DFT results

Calculations on C6H6CaCl2N2O (Pc) with r2SCAN+rVV10 yield a hole DOS mass m$_{dh}$ of 12 mₑ, a hole effective density of states (Nv) at 300 K of 1e+21 cm^-3 and a valence-band separation E$_{v1}$ − E$_{v2}$ of 0.00 eV.
Calculations on ZnC4N6 (Pnma) with r2SCAN+rVV10 yield a hole DOS mass m$_{dh}$ of 15 mₑ, a hole effective density of states (Nv) at 300 K of 1.4e+21 cm^-3 and a valence-band separation E$_{v1}$ − E$_{v2}$ of 0.00 eV.
Calculations on SrThBr$_6$ (Pmma) with r2SCAN+rVV10 yield a hole DOS mass m$_{dh}$ of 2.9 mₑ, a hole effective density of states (Nv) at 300 K of 1.2e+20 cm^-3 and a valence-band separation E$_{v1}$ − E$_{v2}$ of 0.00 eV.
Calculations on VTc$_2$O$_8$ (C2/m) with r2SCAN+rVV10 yield a hole DOS mass m$_{dh}$ of 4.1 mₑ, a hole effective density of states (Nv) at 300 K of 2.1e+20 cm^-3 and a separation of the two highest valence bands in the VBM spin channel of 0.34 eV.
Calculations on tungsten difluoride dioxide (Cmcm) with r2SCAN+rVV10 yield a hole DOS mass m$_{dh}$ of 5.1 mₑ, a hole effective density of states (Nv) at 300 K of 2.9e+20 cm^-3 and a valence-band separation E$_{v1}$ − E$_{v2}$ of 0.00 eV.
With r2SCAN+rVV10, we obtain for YInS$_3$ (Ama2) a hole DOS mass m$_{dh}$ of 1.5 mₑ, a hole effective density of states (Nv) at 300 K of 4.6e+19 cm^-3 and a valence-band separation E$_{v1}$ − E$_{v2}$ of 0.18 eV.
With r2SCAN+rVV10, we obtain for ZrGeF$_6$ (Cmme) a hole DOS mass m$_{dh}$ of 3.3 mₑ, a hole effective density of states (Nv) at 300 K of 1.5e+20 cm^-3 and a valence-band separation E$_{v1}$ − E$_{v2}$ of 0.28 eV.
Calculations on SnH2F2 (P21) with r2SCAN+rVV10 yield a hole DOS mass m$_{dh}$ of 2.5 mₑ, a hole effective density of states (Nv) at 300 K of 1e+20 cm^-3 and a valence-band separation E$_{v1}$ − E$_{v2}$ of 1.40 eV.
Calculations on AgPdCl$_6$ (C2/c) with r2SCAN+rVV10 yield a hole DOS mass m$_{dh}$ of 5.8 mₑ, a hole effective density of states (Nv) at 300 K of 3.5e+20 cm^-3 and a separation of the two highest valence bands in the VBM spin channel of 0.15 eV.
With r2SCAN+rVV10, we obtain for LiBiO$_2$ (Ibam) a hole DOS mass m$_{dh}$ of 3.4 mₑ, a hole effective density of states (Nv) at 300 K of 1.5e+20 cm^-3 and a valence-band separation E$_{v1}$ − E$_{v2}$ of 0.20 eV.
Calculations on LuSeCl (Pmmn) with r2SCAN+rVV10 yield a hole DOS mass m$_{dh}$ of 1.4 mₑ, a hole effective density of states (Nv) at 300 K of 4.1e+19 cm^-3 and a valence-band separation E$_{v1}$ − E$_{v2}$ of 0.30 eV.
With r2SCAN+rVV10, we obtain for C$_{17}$H$_{11}$NdO$_{11}$ (P$\bar{1}$) a hole DOS mass m$_{dh}$ of 9.2 mₑ, a hole effective density of states (Nv) at 300 K of 7.1e+20 cm^-3 and a valence-band separation E$_{v1}$ − E$_{v2}$ of 0.00 eV.